With r2SCAN, we obtain for intermetallic CaY₃Pt₈ [No. 156] a resistivity–mean free path product along the worst axis of 22.6 ×10⁻¹⁶ Ω m². With r2SCAN, we obtain for In2Ga2Sn [C2/m] an average Bader volume per In atom of 25.4 Å3, an average Bader volume per Ga atom of 20.3 Å3 and an average Bader volume per Sn atom of 29.4 Å3. Calculations on Sm₂Mn₃Cu₉P₇ (samarium manganese copper phosphide) [No. 174] with r2SCAN yield a dNN(Cu–P) of 2.34 Å, a dNN(Mn–P) of 2.48 Å and a dNN(Sm–P) of 2.92 Å. Calculations on Ga₂PoSe₂ [No. 109] with r2SCAN+rVV10 yield a gallium electric field gradient (Vzz) of -4.51 ×10²¹ V/m², a Ga quadrupolar asymmetry parameter ηQ of 0.36, an absolute value of the nuclear quadrupole coupling constant of gallium of 18.6 MHz, a highest ν_NQR(Ga) of 9.52 MHz, a polonium electric field gradient (Vzz) of -127 ×10²¹ V/m² and a Po quadrupolar asymmetry parameter ηQ of 0.24.